Computed values

Q: What does r²SCAN give for PdSnSe [P213, No. 198]?
A: The N_4d(E_F) of Pd in states/(eV·Pd atom) is 0.074, the N_5s(E_F) of Sn in states/(eV·Sn atom) is 0.023, the N_5p(E_F) of Sn in states/(eV·Sn atom) is 0.083 and the N_4p(E_F) of Se in states/(eV·Se atom) is 0.15.

Q: What does r²SCAN give for Ta2Mn21C6 [Fmm2, No. 42]?
A: The N_5d(E_F) of Ta in states/(eV·Ta atom) is 0.29, the N_3d(E_F) of Mn in states/(eV·Mn atom) is 0.58 and the N_2p(E_F) of C in states/(eV·C atom) is 0.097.

Task: estimate the r²SCAN result for Ta4V2C3As3 [C2/c, No. 15].
Answer: N_5d(E_F) of Ta in states/(eV·Ta atom) 0.47, N_3d(E_F) of V in states/(eV·V atom) 1.33, N_2p(E_F) of C in states/(eV·C atom) 0.071, N_4s(E_F) of As in states/(eV·As atom) 0.015 and N_4p(E_F) of As in states/(eV·As atom) 0.14

Task: estimate the r2SCAN+rVV10 result for Ca10Bi3Sb3 [P-62m, No. 189].
Answer: N_3d(E_F) of Ca in states/(eV·Ca atom) 0.093, N_6s(E_F) of Bi in states/(eV·Bi atom) 0.004, N_6p(E_F) of Bi in states/(eV·Bi atom) 0.021, N_5s(E_F) of Sb in states/(eV·Sb atom) 0.004 and N_5p(E_F) of Sb in states/(eV·Sb atom) 0.020

Q: What does r²SCAN give for SrAg [Pnma, No. 62]?
A: The N_4d(E_F) of Sr in states/(eV·Sr atom) is 0.59 and the N_4d(E_F) of Ag in states/(eV·Ag atom) is 0.024.

Q: What does r²SCAN give for Mn6C2N [P-31m, No. 162]?
A: The N_3d(E_F) of Mn in states/(eV·Mn atom) is 0.66, the N_2p(E_F) of C in states/(eV·C atom) is 0.10 and the N_2p(E_F) of N in states/(eV·N atom) is 0.15.

Task: estimate the r²SCAN result for Ti4Ta4Nb3 [C2/m, No. 12].
Answer: N_3d(E_F) of Ti in states/(eV·Ti atom) 1.20, N_5d(E_F) of Ta in states/(eV·Ta atom) 0.85 and N_4d(E_F) of Nb in states/(eV·Nb atom) 1.09

Q: What does r2SCAN+U give for Ce7TcBr12 [R-3]?
A: The N_5d(E_F) of Ce in states/(eV·Ce atom) is 0.47, the N_4f(E_F) of Ce in states/(eV·Ce atom) is 0.59, the N_4d(E_F) of Tc in states/(eV·Tc atom) is 0.028 and the N_4p(E_F) of Br in states/(eV·Br atom) is 0.027.

Task: estimate the r²SCAN result for Mg2Zr3TaN6 [C2/m, No. 12].
Answer: N_4d(E_F) of Zr in states/(eV·Zr atom) 0.56, N_5d(E_F) of Ta in states/(eV·Ta atom) 0.77 and N_2p(E_F) of N in states/(eV·N atom) 0.12

Q: What does r2SCAN+rVV10 give for HfTe2 [R-3m, No. 166]?
A: The N_5d(E_F) of Hf in states/(eV·Hf atom) is 0.24, the N_5s(E_F) of Te in states/(eV·Te atom) is 0.003 and the N_5p(E_F) of Te in states/(eV·Te atom) is 0.090.

Q: What does r2SCAN+rVV10 give for La2Se5 [Cmcm]?
A: The N_5d(E_F) of La in states/(eV·La atom) is 0.022, the N_4f(E_F) of La in states/(eV·La atom) is 0.017 and the N_4p(E_F) of Se in states/(eV·Se atom) is 0.19.

Task: estimate the r²SCAN result for NbMn2 [P63/mmc].
Answer: N_4d(E_F) of Nb in states/(eV·Nb atom) 1.04 and N_3d(E_F) of Mn in states/(eV·Mn atom) 0.49

Task: estimate the r²SCAN result for MgAu4Zn2 [I4/mmm, No. 139].
Answer: N_5d(E_F) of Au in states/(eV·Au atom) 0.064 and N_3d(E_F) of Zn in states/(eV·Zn atom) 0.006

Task: estimate the r²SCAN result for TaRh5In4 [P4/mmm, No. 123].
Answer: N_5d(E_F) of Ta in states/(eV·Ta atom) 1.51, N_4d(E_F) of Rh in states/(eV·Rh atom) 0.51, N_5s(E_F) of In in states/(eV·In atom) 0.025 and N_5p(E_F) of In in states/(eV·In atom) 0.15

Task: estimate the r²SCAN result for TaNb2Zn [P4/mmm, No. 123].
Answer: N_5d(E_F) of Ta in states/(eV·Ta atom) 0.64, N_4d(E_F) of Nb in states/(eV·Nb atom) 1.01 and N_3d(E_F) of Zn in states/(eV·Zn atom) 0.020

Q: What does r²SCAN give for LiPd2Tl [I4/mmm, No. 139]?
A: The N_4d(E_F) of Pd in states/(eV·Pd atom) is 0.13, the N_6s(E_F) of Tl in states/(eV·Tl atom) is 0.069 and the N_6p(E_F) of Tl in states/(eV·Tl atom) is 0.43.